Computed values

Formula & System & Theory & Remark & ¹⁷O principal hyperfine coupling constant (smallest in magnitude) [MHz] & Oxygen-17 hyperfine interaction tensor eigenvalue with the middle absolute value [MHz] & Largest-magnitude principal value of the ¹⁷O hyperfine tensor [MHz] & Core-polarisation term of the isotropic ¹⁷O HFCC [MHz] \\
\hline
monoclinic HfO2 & vacancy on the O sublattice paired with Ca incorporated on the Hf sublattice, charge +1, spin 1/2, on the O site with 3 Hf at a mean 2.08 Å, about C1 symmetry, nucleus: O with 2 Hf at 2.12 to 2.23 Å and 1 Ca at 2.26 Å, with the most spin & HSE06 & this charge is never the stable one & 77.0 & 78.4 & -290 & 104 \\